Computed values

rev-vdW-DF2 run on CH3CH(CH3)NCCH2 adsorbate on a Ni/Si-terminated NiSi(010) slab (bulk axes b < a < c) (remark: this method missed its lab check on binding energies) finished: ΔG_ads (harmonic approximation, 200 °C, 10 Pa) = -1.39 eV, ΔG_ads (harmonic approximation, 300 °C, 10 Pa) = -1.08 eV, ΔG_ads (harmonic approximation, 400 °C, 10 Pa) = -0.78 eV
HSE06 on r2SCAN geometries run on AlSb (F-43m) with Be on 6.25% of the Al sites (1.1×10²¹ cm⁻³), periodic array of neutral dopants, at the undoped r2SCAN+rVV10 lattice, no spin-orbit coupling (remark: not checked against measurements) finished: ΔE_V on doping (host-core aligned) = 0.143 eV, remaining spectral weight at the top of the valence band = 99 %, proportion of the VBM wavefunction residing on Be = 1.2 %, change in CBM energy due to doping, with the host atom cores as reference = 0.091 eV, retained spectral weight at the conduction band minimum (CBM) = 99 %, proportion of the CBM wavefunction residing on Be = 1.3 %
r2SCAN+rVV10 run on Nd-substituted polar orthorhombic ZrO2 with Nd on 6.25% of cation sites and 1.56% of the O sites vacant to compensate it, (111) layer under equibiaxial strain of 0%, one Zr30Nd2O63 special quasi-random cell, domain-wall-free switching with interchange of spacer and polar sublayers (remark: this method missed its lab check; real films switch at far lower fields) finished: E_c (intrinsic, max. path slope, forward) = 8.0 MV/cm, backward intrinsic coercive field (maximum-slope estimate from the switching path) = 3.7 MV/cm
r2SCAN on HSE06 geometries run on hexagonal lanthanum(III) oxide, substitutional Si impurity at the La site neighboring a substitutional Y impurity at the La site, charge 0, spin 1/2, about Cs symmetry, nucleus: Si with 4 O at 1.64 to 1.68 Å, 1 Y at 3.19 Å and 2 La at 3.24 Å, part of the defect, 3.19 Å from the atom with the most spin (remark: this charge is never the stable one) finished: net spin within the atom's Voronoi cell = 0.004 electrons
DFT-HSE06 run on Cl_i defect in amorphous In-Ga-Zn oxide, cation ratio In:Ga:Zn = 1:1:2 (remark: a learned potential made the glass; not checked against measurements; a lower hop is often missed; one hop doesn't show how mobile it is) finished: σ_site of the lowest single-jump barrier for Cl migration, charge -1 = 0.53 eV
DFT-HSE06 run on a Ga dangling bond (backed by three N) with added H near the interface of Si3N4 on GaN(1-100), 0.6 Å into the GaN from interface 1 (remark: one site in one model; a lower structure may be missing; not checked against measurements) finished: ΔE_rxn for passivation at E_F = (E_C + E_V)/2 of GaN (molecular H2 reservoir, negative = exothermic) = 0.72 eV
DFT (LDA) run on Ba-substituted polar orthorhombic ZrO2 with Ba on 6.25% of cation sites and 3.12% of the O sites vacant to compensate it, (001) film, -2% biaxial strain, Zr30Ba2O62 SQS cell, homogeneous polarization switching via Pbcm with O crossing the cation planes (remark: not checked against measurements) finished: energy barrier to polarisation reversal, ΔE_b = 109.0 meV per formula unit, energy of the switched state relative to the initial state, with the dopant sites unchanged = 0.1 meV per formula unit, half the switched polarization along c = 58.5 μC/cm2
optB88-vdW//rev-vdW-DF2 run on reaction IrCp(CO)2* → Ir(cyclo[CCHCHCHCH])(CO)2* + H* on Ir(111) precovered with 1.9 (Cp) per nm², supercell area of 1.61 nm² (remark: the same calculation in rev-vdW-DF2 missed its lab check on clean surfaces' barriers; an adsorbate's ring lies on the surface, and has nearly left its metal; the layer has a lower arrangement that the search missed) finished: activation energy (E_a) relative to the adsorbed reactant state = 0.69 eV
DFT-r2SCAN run on wurtzite gallium(III) nitride (space group P63mc), substitutional In impurity at the Ga site neighboring a substitutional Zn impurity at the Ga site, spin state with total moment 1 μB for defect charge 0 and 0 μB for defect charge -1 (remark: such values missed their lab check) finished: structural relaxation energy of the q = 0 state from the atomic positions of the q = -1 state = 0.18 eV, dimensionless Huang–Rhys coupling constant S for the defect relaxing in charge state 0 from its charge -1 geometry = 2.6, effective phonon energy at charge 0, 0/-1 configuration coordinate = 31 meV, structural relaxation energy of the q = -1 state from the atomic positions of the q = 0 state = 0.19 eV, dimensionless Huang–Rhys coupling constant S for the defect relaxing in charge state -1 from its charge 0 geometry = 2.9, effective phonon energy at charge -1, 0/-1 configuration coordinate = 38 meV
B2GP-PLYP-D3(BJ)//ωB97X-D3(BJ) run on gas-phase dissociative electron attachment e⁻ + Sc(tBu)Cl2 → Sc(tBu)Cl⁻ (rearranged) + Cl (remark: not checked against measurements; spin-contaminated) finished: 0 K thermochemical threshold energy = 4.62 eV
rev-vdW-DF2 run on hydroxyl-covered (0001) face of alpha-Al2O3 with 15.3 bridged OH groups/nm², band of the O-H stretch of hydrogen-bonded OH bonded to two Al and Hf (the lower in wavenumber of 2 such; one mode per cell) at the reacting site after the step O-H* + Hf(OMe)4 → O-Hf(OMe)3* + MeOH, 1.4 nm² surface cell (remark: the product may have lower forms) finished: average bond length for the stretching mode = 0.984 Å
DFT-PBEsol run on low-cristobalite SiO2(101) (single-silanol coverage: 4.9 nm⁻²), band of the Si-O stretch of OH bonded to Si (mixed with the motion of the slab's own bonds; bend of OH bonded to Si; the higher in wavenumber of 2 such; 3 modes per cell) at the reacting site before the step O-SiMe3* + [AlMe2(OiPr)]2 → O-Al2Me3(OiPr)2* + SiMe4 (earlier: SiMe3(NMe2) binds at O-H and loses NMe2 as HNMe2), 1.6 nm² surface cell (remark: not checked against measurements) finished: out-of-plane IR intensity per cell = 10 km/mol
DFT-r2SCAN run on 4H-carborundum, substitutional N impurity at the C site neighboring N at an interstitial site, C site with quasi-cubic stacking, spin magnetic moments of 1 μB in the +1 charge state and 0 μB in the 0 charge state, with the 0 state in a metastable atomic configuration (remark: it has rearranged away from the named sites; this method missed its lab check) finished: ε(0/+) − E_v = 1.18 eV, E_c − ε(0/+) = 1.43 eV
RPBE run on Ge at the Σ11 (113)[1-10] symmetric tilt grain boundary of fcc Rh, solute concentration at the boundary of 1 atom/0.84 nm² (remark: only its sign in r2SCAN was checked against measurements) finished: Rice-Wang change in work of separation per solute atom, solute at its most stable site on either fracture surface (negative if embrittling) = -0.96 eV
DFT-r2SCAN run on monoclinic HfO2 (space group P21/c), Ba on Hf's site next to F on O's site, on the O site with 3 Hf neighbours at a mean 2.08 Å, net spin 1 μB at charge 0 and 0 μB at charge -1 (remark: one charge is never the lowest (negative U); the host also self-traps holes; such energies were too low in their lab check) finished: vertical hole photoionization energy of the defect in charge state 0 = 2.16 eV
DD-r2SCAN run on ZB indium(III) phosphide, substitutional S impurity at the P site neighboring H at an interstitial site, ground-state structure at each charge state q finished: lowest principal value of the force dipole tensor at defect charge q = 0 (positive when it dilates the crystal) = 2.2 eV, median of the three elastic dipole tensor eigenvalues for the defect with charge 0 (positive when the crystal tends to expand) = 2.2 eV, highest principal component of the elastic dipole tensor, P_max (charge state 0, positive for expansion of the host) = 3.4 eV
rev-vdW-DF2 run on Si3H8(ads) → SiH3SiH2SiH2(ads) + H(ads) on Si-terminated CoSi2(111), iPr-amd-precovered at 1.3 nm⁻², 1.49 nm² cell, iPr-amd: N,N'-diisopropylacetamidinate finished: stretched Si-H bond length in the TS geometry (bond breaking) = 1.55 Å, abs(ν_imag) at the TS, rigid slab = 132 cm⁻¹, net Bader charge on the adsorbate in the activated complex = -0.09 e, ZPE(TS) − ZPE(reactant state) = -0.06 eV
DFT-r2SCAN run on β-Si3N4 (space group P63/m), Tc on Si's site, net spin 2 μB at charge +1 and 1 μB at charge 0 (remark: such values missed their lab check) finished: structural relaxation energy of the q = +1 state from the atomic positions of the q = 0 state = 0.56 eV, dimensionless Huang–Rhys coupling constant S for the defect relaxing in charge state +1 from its charge 0 geometry = 9.2, effective phonon energy at charge +1, +1/0 configuration coordinate = 46 meV, structural relaxation energy of the q = 0 state from the atomic positions of the q = +1 state = 0.56 eV, dimensionless Huang–Rhys coupling constant S for the defect relaxing in charge state 0 from its charge +1 geometry = 9.2, effective phonon energy at charge 0, +1/0 configuration coordinate = 47 meV
r2SCAN on HSE06 geometries run on monoclinic gallia, substitutional Fe impurity at the Ga site neighboring a substitutional Zn impurity at the Ga site, charge -1, spin 5/2, on the Ga site with 4 O at a mean 1.84 Å and the Ga site with 6 O at a mean 2.00 Å, about C1 symmetry, nucleus: O with 3 Ga at 1.86 to 2.08 Å and 1 Fe at 2.07 Å, 2.07 Å from the atom with the most spin finished: ¹⁷O quadrupolar coupling constant C_Q = -2.72 MHz, net spin within the atom's Voronoi cell = 0.089 electrons
r2SCAN+rVV10 run on hydroxylated rutile SnO2(110), with 4.7 terminal OH and 4.7 bridging OH per nm², reaction O-GaEt2* + H2O → O-GaEt(OH)* + C2H6 (co-reactant's ligand exchange; following O-H* + GaEt3 → O-GaEt2* + C2H6; the grafted Ga is bonded to one O and one OH of the surface), 1.29 nm² cell (remark: sensitive to the slab's thickness) finished: bond distance of the new Ga-O bond in the product state = 1.84 Å, bond distance of the new H-O bond in the product state = 1.06 Å
DFT-r2SCAN run on a-GaZnO (Ga:Zn = 1:2), O atom (bonded to 4 Zn; 3.35 Å from the defect) at interstitial H (charge +1; as a hydroxyl; nearest metals Zn at 2.3 Å, Zn at 2.5 Å, Ga at 2.6 Å, Zn at 2.8 Å and Ga at 2.9 Å) (remark: not checked against measurements; a learned potential made the glass; includes a lasting rearrangement of the glass; without the cell's charged background, about 0.2 eV higher per unit of positive charge; with the core hole its sign may differ) finished: ΔE_B(O 1s, initial state) with respect to the pristine-film O average = 0.03 eV, O 1s binding energy shift in the initial-state approximation, relative to the same atom without the defect = -0.32 eV
DD-PBE0 on HSE06 geometries run on cubic gallium(III) arsenide, substitutional S impurity at the As site neighboring H at an interstitial site, charge +1, spin 1/2, about C3v symmetry, nucleus: As with 4 Ga at 2.42 to 2.46 Å, 3.64 Å from the atom with the most spin, mean of 3 alike (remark: this charge is never the stable one; the isotropic part lacks core polarization) finished: A_iso(⁷⁵As) = 11.0 MHz, b(⁷⁵As) (anisotropic hf term, A∥ = a + 2b) = 0.94 MHz
TASK run on missing O atom with H added, near the boundary of amorphous Hf0.5Zr0.5O2 on amorphous SiO2, 1.2 Å deep in a-Hf0.5Zr0.5O2, measured from interface 1 (remark: one site in one model; a metastable level in HSE06; the passivant doesn't stay bonded at the defect; includes a wider rearrangement of the stack; the same calculation in HSE06 missed its lab check) finished: +3/+2 trap level above the valence band edge of amorphous Hf0.5Zr0.5O2 = 4.41 eV
DFT-r2SCAN run on bixbyite In2O3 (space group Ia-3), N on O's site next to interstitial H, net spin 1 μB at charge +3 and 0 μB at charge +2, in a metastable form at charge +3 (remark: it has rearranged away from the named sites; one charge is never the lowest (negative U); the pair isn't bound at some charges; one vibration describes it poorly; one charge would lose its carrier to a band; from an extrapolated curve; such barriers missed their lab check, and real ones can be far lower) finished: classical electron capture barrier at charge +3 from the configuration coordinate diagram = 0.08 eV, E_b (Marcus), electron capture, q = +3 = 0.12 eV
DFT-r2SCAN run on a-InGaO (In:Ga = 2:1), O atom (neighbours In at 2.10 Å (which has 5 O), In at 2.11 Å (6 O), In at 2.15 Å (6 O); 3.66 Å from the defect) at interstitial H (charge -1; as H on metal; nearest metals Ga at 1.7 Å, In at 1.9 Å, In at 2.9 Å, In at 3.2 Å and Ga at 3.6 Å) (remark: not checked against measurements; a learned potential made the glass; usually not the lowest form at this charge; without the cell's charged background, about 0.2 eV higher per unit of positive charge; with the core hole its sign may differ) finished: ΔE_B(O 1s, initial state) with respect to the pristine-film O average = -0.18 eV, O 1s binding energy shift in the initial-state approximation, relative to the same atom without the defect = -0.56 eV
HSE06 on r2SCAN geometries run on amorphous In-Ga-Zn-O (In:Ga:Zn = 5:1:6), O atom (bonded to 2 Ga and 1 Zn at 1.81 to 1.95 Å), pristine structure from quench run 7 (remark: such values missed their lab check; a learned potential made the glass) finished: ¹⁷O quadrupolar coupling constant C_Q = 5.67 MHz
r2SCAN on HSE06 geometries run on zinc-blende GaP (space group F-43m), As on Ga's site, charge -1, spin 1/2, about C3v symmetry, nucleus: As with 3 P at 2.40 to 2.42 Å, part of the defect and with the most spin finished: eQV_zz/h at the ⁷⁵As nucleus = -205 MHz, net spin within the atom's Voronoi cell = 0.300 electrons
DFT-HSE06 run on C (space group Fd-3m), B on C's site next to a vacancy of C, net spin 1 μB at charge -2 and 0 μB at charge -3 (remark: the pair isn't bound at some charges; an unsure charge correction) finished: configuration-coordinate difference ΔQ between the q = -2 and q = -3 equilibrium geometries = 0.68 amu^½ Å, peak atomic displacement for the -2/-3 charge-state pair = 0.14 Å
RPBE//rev-vdW-DF2 run on adsorbed NiCl2 reacting with adsorbed H to give adsorbed NiCl plus adsorbed HCl on the Si-terminated (111) surface of NiSi2 precovered with 7.8 H per nm², supercell area of 1.15 nm² (remark: this method puts whole depositions too far uphill; the layer rearranges into a higher form than its reference, and a lower one may exist; it may split as it lands; an adsorbed state may be short-lived) finished: energy of reaction with all species adsorbed separately = 0.07 eV
r2SCAN+rVV10 run on GaAlSb2 (space group P-4m2), Ti on Ga's site, an ordered alloy (remark: the spin is unsure) finished: number of unpaired spins in charge state +1 = 0.0, number of unpaired spins in charge state 0 = 1, number of unpaired spins in charge state -1 = 2, local magnetic moment on the Ti atom in charge state 0, within its PAW sphere = 0.92 μB, local magnetic moment on the Ti atom in charge state -1, within its PAW sphere = 1.48 μB
binary-encounter-Bethe (BEB) theory on G0W0 levels//ωB97X-D3(BJ) run on gaseous dioxane, name: 1,4-dioxane (remark: not checked against measurements) finished: total ionization cross section at an incident electron energy of 70 eV = 13.9 Å², total ionization cross section at an incident electron energy of 100 eV = 13.8 Å², total ionization cross section at an incident electron energy of 200 eV = 11.3 Å², total ionization cross section at an incident electron energy of 500 eV = 6.83 Å², total ionization cross section at an incident electron energy of 1000 eV = 4.18 Å²
DFT-r2SCAN run on Ag at the Mo(110)/N-terminated wurtzite AlN(000-1) coincidence interface, substitution at the most open Mo site, coverage one solute per 0.84 nm², 6 and 5 surface cells matched, relative rotation 19.5°, AlN strained 1.4% and -0.6% (remark: not checked against measurements; an idealized interface, with no sites tried inside the AlN) finished: solute segregation energy, referenced to a substitutional site in bulk Mo (negative values favour segregation) = -0.04 eV